First-principles data

DFT (r2SCAN) run on Pd4AlSi in Pmc21 finished: volume = 14.3 Å³ per atom
DFT (r2SCAN) run on Ac2O3 in P-3m1 finished: net magnetic moment = 0.00 μB per atom
r2SCAN+U run on Ni16Sn15MoO48 in P1 finished: shear modulus = 82 GPa, Young's modulus = 215 GPa
the study of a defect (r2SCAN, against HSE06's band edges) run on ordered CdGe0.5Si0.5P2 in I-4, vanadium interstitial defect finished: defect's formation energy in mid-gap, under the growth that favours it = 3.49 eV, interstitial's formation energy in mid-gap, from its element = 1.98 eV
the study of a defect (r2SCAN, against HSE06's band edges) run on Ca6Sn2O in Fm-3m, Ga interstitial defect finished: defect's formation energy in mid-gap, under the growth that favours it = 3.26 eV, interstitial's formation energy in mid-gap, from its element = 1.97 eV
HSEsol run on LaAg5F8 in I-4m2 finished: computed least direct gap = 2.83 eV, density = 6.56 g/cm³, energy above competing phases = 31 meV/atom
DFT (r2SCAN) run on RbRu2S2 in I4/mmm finished: density = 5.73 g/cm³, energy above competing phases = -5 meV/atom, cohesive energy = 4.54 eV/atom, states at Fermi level = 0.26 per eV per atom
DFT (r2SCAN) run on stannite Cu2CdSnSe4 in I-42m finished: density = 5.71 g/cm³, energy above competing phases = 7 meV/atom, cohesive energy = 3.23 eV/atom [experiment: density = 5.75 g/cm³ (tetragonal, experimental)]
DFT (r2SCAN) run on Ce2NiRu in P21/c, (100)-oriented surface, non-spin-polarized finished: surface energy = 1.00 J/m²
hybrid DFT (HSE06) run on CuInS2 in Pna21 finished: computed least direct gap = 1.34 eV, computed band gap with spin-orbit coupling = 1.33 eV, density = 4.67 g/cm³, energy above competing phases = -76 meV/atom [experiment: CuInS2 (I-42d): band gap = 1.55 eV (bulk); CuInS2 (chalcopyrite, I-42d): band gap = 1.5 eV, density = 4.75 g/cm³]
DD-r2SCANH with spin-orbit coupling run on CuZn2InS4 in Pmn21 finished: excess of the least direct gap over the band gap by DD-r2SCANH = 0.00 eV
RPBE run on CuSn2Sb3 in Cc (remark: on (11−1)) finished: double layer's capacitance in RPBE = 13.3 μF/cm², potential of zero charge in RPBE = -0.55 V
G0W0@r2SCAN (with r2SCAN's spin-orbit coupling added) run on CsYZnSe3 in Cmcm finished: computed least direct gap by G0W0 with spin-orbit coupling = 3.73 eV, computed excess of the least direct gap over the band gap by G0W0 with spin-orbit coupling = 0.02 eV
DFT (r2SCAN) run on La3CSb in P4/mbm finished: density = 6.54 g/cm³, energy above competing phases = 49 meV/atom, cohesive energy = 5.11 eV/atom, states at Fermi level = 0.73 per eV per atom
hybrid DFT (HSE06) run on NaCuTe in P4/nmm finished: computed band gap = 1.74 eV
DFT-PBEsol run on Ho5Tl4 in P63/mcm, neutral Tl vacancy, Tl-rich finished: formation energy = 1.03 eV
hybrid DFT (HSE06) run on Mg5SeS4 in I4/mmm finished: computed least direct gap = 3.66 eV
the study of doping limits (r2SCAN+rVV10, against HSE06's band edges) run on TcP3 in Pnma finished: n-type doping limit below the conduction-band bottom = -0.42 eV, p-type doping limit above the valence-band top = -0.65 eV
DFT (r2SCAN) run on U2NiSb4 in P-4m2 finished: formation energy = -0.60 eV per atom
r2SCAN, without spin-orbit coupling, over all directions run on IrSbS in Pca21 finished: mean electron effective mass = 0.68 electron masses
DFT (r2SCAN) run on Ti3SnO8 in Immm finished: net magnetic moment = 0.00 μB per atom
r2SCAN+U run on Sr15AgCu8O24 in C2 finished: net magnetic moment = 0.00 μB per atom
r2SCAN+U run on CoSn(PO4)2 in P21/m, neutral O vacancy finished: change of the net moment by a vacancy = 0.00 μB
DFT (r2SCAN) run on MnCo2Al4 in R-3m, (11-20)-oriented surface finished: work function = 4.67 eV